{"compound": "YNi4As2", "space_group": "P42/mnm", "method": "r²SCAN", "ΔE_f [eV per atom]": -0.65}
{"compound": "three-coordinate oxygen vacancy neighboring aluminum in the polar HfO2 polymorph at a relative chemical potential Δμ(O) of −2 eV", "method": "HSE", "relaxation energy of the first added electron [eV]": 1.18, "photoionization energy of the first trapped electron [eV]": 2.91, "E_bind [eV]": 1.33}
{"compound": "WS2 doped to 10^18.15 cm⁻³ with niobium and grown at 575 °C with the anion chemical potential a fraction 0.7 of the way from the anion-poor to the anion-rich limit", "method": "HSE06 defect energies with mass action", "remark": "in holes, at the solubility limit", "log10 of the maximum achievable doping in cm⁻³": 19.64}
{"compound": "CsO3P", "space_group": "Pnma", "method": "r²SCAN", "stabilisation energy of the self-trapped hole relative to the delocalised hole [eV]": 1.08, "energy of the self-trapped hole level above the valence band maximum [eV]": 2.59}